{"compound": "oxygen vacancy, low-density amorphous InGaZnO4, 5.53 g/cc", "system": "model 3 (168 atoms/cell)", "method": "r2SCAN + transition-state theory", "remark": "a learned potential made the glass; not checked against measurements; corrected for the glass's own relaxation", "activation energy Ea for diffusion of the defect with charge +2 between 100 and 400 °C [eV]": 1.23, "Arrhenius pre-exponential of the diffusivity as log10(D0 in cm²/s), q = +2, T = 100–400 °C": -2.0}
{"compound": "fluorinated rutile GeO2(110), with 5.6 terminal F and 5.6 bridging F per nm²", "system": "etch step *GeF2 + HF(g) → *GeF2-F + H (on 1 O) (HF splitting its H-F bond), at a site with one Ge that starts bonded to O at 1.84, O at 1.84, O at 1.86, O at 1.86, F at 1.92 and F at 1.92 Å, 1.07 nm² cell", "method": "rev-vdW-DF2//r2SCAN+rVV10", "remark": "not checked against measurements; sensitive to the slab's thickness", "reactant adsorption energy (negative if bound) [eV]": -0.26}
{"compound": "gas-phase dissociation GaMeF2 → GaMeF + F", "method": "PBE0-D3(BJ)//ωB97X-D3(BJ)", "remark": "not checked against measurements", "BDE at 0 K [eV]": 5.32}
{"compound": "amorphous oxide of Ga and Zn in the atomic ratio 2:1", "system": "O atom (bonded to 4 Ga; 3.21 Å from the defect) at interstitial H (charge +1; as a hydroxyl; nearest metals Ga at 2.4 Å, Zn at 2.5 Å, Zn at 2.5 Å, Ga at 2.7 Å and Ga at 2.8 Å)", "method": "r2SCAN meta-GGA", "remark": "not checked against measurements; a learned potential made the glass; without the cell's charged background, about 0.2 eV higher per unit of positive charge; with the core hole its sign may differ", "initial-state ΔBE(O 1s) vs. the O mean in the defect-free film [eV]": 0.67, "defect-induced initial-state shift in the O 1s binding energy of the same atom [eV]": 0.18}
{"compound": "amorphous Ta2O5 film surface with an areal OH density of 4.7/nm²", "system": "MoCl5 adsorbed on a full inhibitor layer of ethanol (bound by EtOH + OH* → C2H5O* + H2O; 4.7 per nm²), less one molecule per cell,, 1.27 nm² supercell", "method": "optB88-vdW//r2SCAN+rVV10", "remark": "not checked against measurements; it binds more strongly between the inhibitors; one patch of a glass that a learned potential made; the slab has a lower form", "E_ads of the molecule (negative = bound) [eV]": -1.21}
{"compound": "clean (0001) surface of ruthenium", "system": "reaction HfCp(NMe2)3 → C11H22HfN3* + H* (by C-H scission; HfCp(NMe2)3 = (cyclopentadienyl)tris(dimethylamido)hafnium) at a full inhibitor layer of pyridine (bound by pyridine → pyridine*; 2.5 per nm²), 1.57 nm² supercell", "method": "r2SCAN+rVV10", "remark": "an unconfirmed saddle", "Bader charge of the reacting Ru atom at the transition state [e]": 0.04, "Bader charge of the reacting C atom at the transition state [e]": 0.60, "Bader charge of the reacting H atom at the transition state [e]": -0.23}
{"compound": "SF6 adsorbed on Si(100)-(2×1), with one H on each dimer atom", "system": "coverage 0.85 per nm², intact", "method": "r2SCAN+rVV10", "remark": "not checked against measurements; at best metastable, as a reacted form is lower in r2SCAN+rVV10", "ΔE_ads (negative means binding) [eV]": -0.23}
{"compound": "polycrystalline L12 Al3Sc interconnect line with no liner", "system": "trench aspect ratio (depth:width) of 2, 295 K, walls fully diffuse, grain size = linewidth", "method": "LAK + a Boltzmann-Landauer line model", "remark": "not checked against measurements; some of the line model's inputs missed their lab checks; the grain boundaries' resistance may depend on the cell", "R/L (w_trench = 8 nm) [Ω/μm]": 3260, "R/L (w_trench = 10 nm) [Ω/μm]": 1730, "R/L (w_trench = 15 nm) [Ω/μm]": 560, "R/L (w_trench = 20 nm) [Ω/μm]": 255, "R/L (w_trench = 50 nm) [Ω/μm]": 23.7}
{"compound": "pristine molybdenum (110) substrate", "system": "surface Mo atom (bonded to 10 Mo, and to O and C of the adsorbate; level with the adsorbate-free surface's top heavy atom; one of 3 alike) beside intact adsorbed tricarbonyl(1,3-cyclohexadiene)ruthenium, adsorption density 0.89 nm⁻²", "method": "r2SCAN ΔSCF on r2SCAN+rVV10 geometries", "remark": "its lab check passed, but had no case like this", "Mo 3d5/2 BE (vs. EF, one-point calibration to experiment) [eV]": 227.86, "Mo 3d5/2 BE shift from the substrate signal [eV]": -0.04, "initial-state term of ΔEB(Mo 3d5/2) relative to the substrate line [eV]": 0.05, "Mo 3d5/2 core-level shift from the substrate line (final-state part only) [eV]": -0.09}
{"compound": "Sn_5 cluster on graphene", "system": "not reacted with the substrate", "method": "rev-vdW-DF2", "remark": "the same calculation in r2SCAN+rVV10 missed its lab check", "energy of the heaped or upright form less the flat-lying form [eV]": -0.86}
{"compound": "bimolecular gas-phase exchange IrF6 + SiCl4 → IrClF5 + SiCl3F", "method": "ωB97M-V//ωB97X-D3(BJ)", "remark": "not checked against measurements; strong spin-orbit coupling is left out", "transition-state enthalpy at 298 K (relative to the separated reactants, quartet path, step 1 of 2) [kJ/mol]": 102.5}
{"compound": "a free-standing (101) film of 8 cation layers cut from polar orthorhombic (Pca21) Hf0.5Zr0.5O2", "system": "polar axis c, Hf and Zr in alternate planes, at +3% biaxial strain, bare", "method": "one-shot HSE06 on r2SCAN+rVV10 orbitals and geometries", "remark": "not checked against measurements; it may have no barrier to the lower form; only metastable; the k-mesh can miss a band edge", "Eea relative to the bulk conduction-band edge (positively polarised face) [eV]": 0.94, "bulk-referenced electron affinity (negative polarization face) [eV]": 2.02}
{"compound": "amorphous SiO2 with 4.1 OH per nm²", "system": "bis(ethylcyclopentadienyl)ruthenium adsorbed on a full inhibitor layer of 1,3-dimethylimidazol-2-ylidene (bound by IMe + H* → C5H9N2*; 0.7 per nm²), 1.45 nm² cell", "method": "r2SCAN+rVV10", "remark": "one patch of a glass that a learned potential made; the slab has a lower form", "closest Ru···H contact, Ru of the molecule to H of the surface [Å]": 2.48, "h(Ru) of the precursor above the uppermost heavy atom of the unperturbed layer [Å]": 1.2, "Bader charge of the adsorbate [e]": 0.07}
{"compound": "clean (110) surface of tungsten", "system": "bis(diethylamino)silane adsorbed on a full inhibitor layer of butanethiol (bound by BuSH → C4H9* + S* + ½ H2; 2.7 per nm²), 1.48 nm² supercell", "method": "rev-vdW-DF2//r2SCAN+rVV10", "remark": "not checked against measurements", "E_ads of the molecule (negative = bound) [eV]": -0.84}
{"compound": "molybdenite (MoS2)", "space_group": "P63/mmc, No. 194", "system": "vacancy–N complex (V_S–N_S), 2H polytype, at the measured lattice, charge +1, atom: N with 3 Mo at 1.93 Å, part of the defect", "method": "r2SCAN meta-GGA", "QTAIM atomic charge of N in the ground state [e]": -1.27}
{"compound": "amorphous phase of In-Ga-Zn-O with 4:2:3 cation stoichiometry", "system": "O atom (bonded to 1 In and 2 Ga at 1.84 to 2.33 Å), pristine, quenched model 1", "method": "r2SCAN with semicore states", "remark": "such values missed their lab check; a learned potential made the glass", "nuclear quadrupole coupling constant C_Q of ¹⁷O [MHz]": 5.57}
{"compound": "adlayer of TiCp on Si/Ti-terminated C54-TiSi2(131) (axes a < b < c)", "system": "surface cell area 1.11 nm²", "method": "RPBE//rev-vdW-DF2", "remark": "not checked against measurements", "average formation energy per adsorbate at a coverage of 0.9 nm⁻², relative to bulk Ti and gas-phase CH4 and H2 [eV]": 4.79, "average formation energy per adsorbate at a coverage of 1.8 nm⁻², relative to bulk Ti and gas-phase CH4 and H2 [eV]": 4.86, "average formation energy per adsorbate at a coverage of 2.7 nm⁻², relative to bulk Ti and gas-phase CH4 and H2 [eV]": 4.94, "average formation energy per adsorbate at a coverage of 3.6 nm⁻², relative to bulk Ti and gas-phase CH4 and H2 [eV]": 5.29, "average formation energy per adsorbate at a coverage of 4.5 nm⁻², relative to bulk Ti and gas-phase CH4 and H2 [eV]": 5.94}
{"compound": "surface step NH3* + O* → NH2* + OH* on the (111) face of iridium", "method": "RPBE//rev-vdW-DF2", "remark": "not checked against measurements", "ΔE_rxn (species adsorbed separately) [eV]": 0.64}
{"compound": "BN", "space_group": "F-43m, No. 216", "system": "Si interstitial (Si_i), charge-neutral", "method": "r2SCAN meta-GGA", "d_Si–N (2 nearest N) [Å]": 1.73, "stretching force constant between silicon and each of its 2 nearest nitrogen atoms [eV/Å²]": 19.0, "interatomic distance r(Si–N) to the 3rd closest N atom [Å]": 1.78, "Si–N bond-stretching force constant k (3rd closest N atom) [eV/Å²]": 13.7, "Si–N distance (4th nearest N atom) [Å]": 1.88, "k_stretch(Si–N) for the 4th nearest N [eV/Å²]": 4.6}
{"compound": "amorphous phase of In-Ga-Zn-O with 1:3:2 cation stoichiometry", "system": "O atom (bonded to 1 In and 3 Zn at 1.93 to 2.14 Å), pristine, quenched model 3", "method": "r2SCAN meta-GGA", "remark": "such values missed their lab check; a learned potential made the glass", "nuclear quadrupole coupling constant C_Q of ¹⁷O [MHz]": -3.07, "electric field gradient asymmetry parameter": 0.32}
{"compound": "clean Si(001)-(2×1) with a single subsurface As dopant atom just under the site", "system": "reaction GeH4(g) → GeH3* + H* (dissociative adsorption) at the two atoms of one dimer (bare Si and bare Si), 2.36 nm² surface cell", "method": "r2SCAN+rVV10", "remark": "not checked against measurements", "adsorption energy before reaction (negative if bound) [eV]": -0.43, "overall reaction energy, from the separated reactants to the product [eV]": -2.21}
{"compound": "fluorinated α-phase Al2O3(0001) with 15.3 F per square nanometre", "system": "reaction Al(C2H5)3* → Al vacancy + Al(C2H5)3(g) at a top Al atom (originally bonded to 3 O and 3 F), 1.37 nm² surface cell", "method": "ωB97M-V//r2SCAN+rVV10", "remark": "not checked against measurements", "desorption energy (E_des) of the etch product [eV]": 1.02}
{"compound": "an isolated pair of neutral K and Sb atoms", "system": "lowest electronic state found, head-on collision, by centre-of-mass energy", "method": "scalar-relativistic LDA", "remark": "not checked against measurements", "apsis of the collision at 1 eV [Å]": 2.242, "apsis of the collision at 3 eV [Å]": 2.016, "apsis of the collision at 10 eV [Å]": 1.720, "apsis of the collision at 30 eV [Å]": 1.441, "apsis of the collision at 100 eV [Å]": 1.130, "apsis of the collision at 300 eV [Å]": 0.847}
{"compound": "interstitial H near the interface of Hf0.5Zr0.5O2/SiO2 on Si(001)", "system": "1.4 Å into the amorphous Hf0.5Zr0.5O2 from interface 3, the second interface of SiO2 with Hf0.5Zr0.5O2, bonded to 1 O at charge +1, bonded to 1 Hf + 1 Zr at charge -1", "method": "HSE06 hybrid DFT", "remark": "one site in one model", "net magnetic moment (spin only) in charge state -1 [μ_B]": 0.00, "nearest-neighbor distance of the H atom, to Hf, charge state -1 [Å]": 1.961, "net atomic charge on the H atom from IAO population analysis, charge state -1 [e]": -0.30}
{"compound": "bare TiN(100)", "system": "Ti atom (bonded to 4 Cl, and to N of the surface) of intact adsorbed TiCl4, coverage 0.86 per nm²", "method": "RPBE ΔSCF on r2SCAN+rVV10 geometries", "remark": "its lab check passed, but had no case like this; less sure for a transition metal in a compound", "Ti 2p3/2 BE shift from the substrate signal [eV]": 0.07}
{"compound": "amorphous oxide of Ga and Zn in the atomic ratio 1:1", "system": "O atom (of a hydroxyl; neighbours Ga at 1.97 Å (which has 5 O), Zn at 2.04 Å (5 O); H at 0.974 Å; 0.97 Å from the defect) at interstitial H (charge -1; as a hydroxyl; nearest metals Ga at 2.4 Å, Zn at 2.4 Å, Ga at 2.7 Å, Ga at 2.8 Å and Ga at 2.8 Å)", "method": "r2SCAN meta-GGA", "remark": "not checked against measurements; a learned potential made the glass; metals trap two of the electrons, and in HSE06 such forms are almost never as stable as charge +1; includes a lasting rearrangement of the glass; without the cell's charged background, about 0.2 eV higher per unit of positive charge; with the core hole its sign may differ", "initial-state ΔBE(O 1s) vs. the O mean in the defect-free film [eV]": 0.11, "defect-induced initial-state shift in the O 1s binding energy of the same atom [eV]": 0.36}
{"compound": "first transition state in the aqueous cleavage of the Si-O bond of Si(OH)-O at a corner of the cube Si8O12, whose other corners bear H (a cluster model of SiO2) by water", "system": "3 further explicit waters, in pure water, associative path; at this point: Si-O forms", "method": "ωB97M-V/SMD//B3LYP-D4", "Wiberg bond order (WBO) of the silicon–oxygen bond to the leaving group": 0.70, "charge of the central Si in Knizia's intrinsic atomic orbital scheme [e]": 1.91, "leaving O atom charge (IAO) [e]": -1.00, "Wiberg bond index of the forming Si–O bond": 0.22}
{"compound": "isolated slab with 6 metal-atom layers built from bulk ferroelectric Pca21 HfO2 in the (010) orientation", "system": "bulk P along [001], HF surface density of 1 per 26 Å² on each of the two faces", "method": "HSE06 on r2SCAN+rVV10 geometries", "remark": "not checked against measurements; sensitive to the arrangement of H; the k-mesh can miss a band edge", "energy from the valence band maximum to the vacuum level (average of both surfaces) [eV]": 8.96, "depth of the conduction band minimum below the vacuum level, averaged over both faces [eV]": 2.96, "calculated band gap Eg (counting any surface states) [eV]": 6.01}
{"compound": "amorphous phase of In-Ga-Zn-O with 2:2:1 cation stoichiometry", "system": "In atom (bonded to 5 O at 2.05 to 2.25 Å), pristine, quenched model 8", "method": "r2SCAN with semicore states", "remark": "such values missed their lab check, which had only other elements; a learned potential made the glass; the sign means little, as η is near 1", "¹¹⁵In NQCC (C_Q) [MHz]": 244}
{"compound": "zinc-blende BP", "space_group": "F-43m, No. 216", "system": "Ta-for-B substitution (Ta_B), charge state 0, 2 unpaired spins, defect concentration 1e20 cm⁻³", "method": "r2SCAN + T-matrix and Boltzmann transport", "remark": "this method missed its lab check; leaves out scattering by the defect's spin or reorientation", "κL (300 K, boundary MFP 20 nm) [W/m-K]": 24.2, "κL (300 K, boundary MFP 100 nm) [W/m-K]": 48.6, "κL (300 K, boundary MFP 1000 nm) [W/m-K]": 71.4}
{"compound": "GaN(0001), with OH on three in four of the top Ga atoms and H2O on the rest", "system": "reaction O-H* + HfCl4 → O-HfCl3* + HCl (first ligand exchange), 1.05 nm² cell", "method": "transition-state theory on rev-vdW-DF2//r2SCAN+rVV10", "remark": "r2SCAN+rVV10 missed its lab check on barriers; other bonds change too; the polar slab has an unscreened field", "log10 of the rate coefficient in s⁻¹ for crossing the barrier out of the adsorbed state at 100 °C": 0.1, "log10 of the rate coefficient in s⁻¹ for crossing the barrier out of the adsorbed state at 200 °C": 2.7, "log10 of the rate coefficient in s⁻¹ for crossing the barrier out of the adsorbed state at 300 °C": 4.4, "log10 of the rate coefficient in s⁻¹ for crossing the barrier out of the adsorbed state at 400 °C": 5.6}
{"compound": "S-covered Ni(111) at a coverage of 1.6 S atoms/nm², starting from the clean surface", "system": "0.62 nm² surface cell", "method": "r2SCAN+rVV10", "remark": "its electronic state is in doubt", "initial-state mean Bader charge of the surface nickel atoms that go on to bond 1 added S [e]": -0.04, "post-modification mean Bader charge of surface Ni bound to 1 added S [e]": 0.08, "dbb(Ni–Ni), mean over intact back bonds, before modification, surface Ni bonded to 1 added S [Å]": 2.445, "avg. Ni-Ni back bond length, modified surface, intact bonds, surface Ni with 1 added S [Å]": 2.473}